Computed values

With PET-OMat-S (machine-learned potential), we obtain for Ga2Al2NP3 (P3m1) an isotropic shear modulus μ (Hill approximation) of 47.58 GPa, a Hill-averaged Young's modulus of 121.1 GPa, a C11 of 148.3 GPa, a C12 of 62.60 GPa, a C13 of 45.19 GPa and a C33 of 200.0 GPa. With SCAN+rVV10, we obtain for Hg2Mg3S4Se (R3m) (+3% shear deformation between [11-20] and [0001]) a reciprocal of the direction-averaged inverse hole effective mass of 0.322 m_0. Calculations on Co6NiTa2Sn2 (P3m1) with BEEF-vdW yield a heat of formation of 0.04 eV atom⁻¹. Calculations on CoPd2Zn (P4mm) (+0.75% biaxial strain in the (001) plane) with DFT (PBEsol) yield a volume of 13.2 Å3/atom. Calculations on LaCoZn3 (Pm-3m) (under 5 GPa) with DFT (PBEsol) yield a volume of 17.9 Å3/atom. With HSE06+D3(BJ), we obtain for SnMo3S2Se6 (P-6m2) a mean density of states in a window of roughly ±0.4 eV centred on EF of 0.134 states/eV per atom. With DFT (PBEsol), we obtain for Mn4CoAl5 (P4/mmm) a reflectance at 589 nm of 50.85 %, a refractive index n (λ = 589 nm) of 2.442, a 589 nm extinction coefficient of 2.833, a refractive index n (λ = 193 nm) of 2.261 and a 193 nm extinction coefficient of 2.561. Calculations on Nb2Se (C2/m) with optB88-vdW (remark: doubtful: it includes the strain energy of another functional's geometry) yield a heat of formation of -0.49 eV atom⁻¹. With BLYP, we obtain for MnNiF6 (R-3) a net spin moment of 0.62 Bohr magnetons per atom. As measured, it has a saturation moment per atom of 0.569 μB (LiSbF6 type, 4.2 K, magnetization vs 1/H). Calculations on gamma-TeO2 (+6.75% shear deformation between [010] and [100]) with hybrid DFT (HSE06) yield a conduction-band effective mass of 0.68 m_0. With MACE-MPA-0 (machine-learned potential), we obtain for Gd3TiO (P-4m2) a heat of formation of -1.06 eV atom⁻¹. With DFT (r2SCAN), we obtain for Nb2WReSe8 (Pmm2) a net spin moment of 0.14 Bohr magnetons per atom.